Calculated properties

Ba4PI5 (C2/m) was studied in PET-OMAD-S (machine-learned potential), where its isotropic shear modulus μ (Hill approximation) equals 7.43 GPa, its Young's modulus (Voigt–Reuss–Hill average) equals 18.78 GPa, its VRH Poisson's ratio equals 0.263, its aggregate compressional wave velocity V_P equals 2.299 km s⁻¹, its S-wave velocity of the polycrystalline material equals 1.303 km s⁻¹ and its Debye temperature Θ_D from the average sound velocity equals 120.3 K.
Ta5Co (Cmmm) was studied in EAM (force field), where its isotropic shear modulus μ (Hill approximation) equals 49.11 GPa, its Young's modulus (Voigt–Reuss–Hill average) equals 133.9 GPa, its VRH Poisson's ratio equals 0.363, its aggregate compressional wave velocity V_P equals 3.800 km s⁻¹, its S-wave velocity of the polycrystalline material equals 1.763 km s⁻¹ and its Debye temperature Θ_D from the average sound velocity equals 230.4 K.
Within PET-OMat-S (machine-learned potential), Mg4HfZr3Ni8 (I4/mmm) is found to have an isotropic shear modulus μ (Hill approximation) of 43.72 GPa, a Young's modulus (Voigt–Reuss–Hill average) of 116.1 GPa, a highest Gamma-point phonon wavenumber of the calculated cell of 293.0 cm^-1, an excess enthalpy over a mechanical mixture of P4/mmm MgZrNi2 and P4/mmm MgHfNi2 of -0.306 meV per atom, a VRH Poisson's ratio of 0.328 and an aggregate compressional wave velocity V_P of 4.966 km s⁻¹.
Within MACE-MPA-0 (machine-learned potential), Sc4Mn4PbSi3 (scandium manganese lead silicide) (I4mm, #107) is found to have an isotropic shear modulus μ (Hill approximation) of 46.88 GPa, a Young's modulus (Voigt–Reuss–Hill average) of 118.8 GPa, a highest Gamma-point phonon wavenumber of the calculated cell of 316.7 cm^-1, an excess enthalpy over a mechanical mixture of P4/nmm ScMnPb and P4/nmm ScMnSi of 77.67 meV per atom, a VRH Poisson's ratio of 0.267 and an aggregate compressional wave velocity V_P of 5.191 km s⁻¹.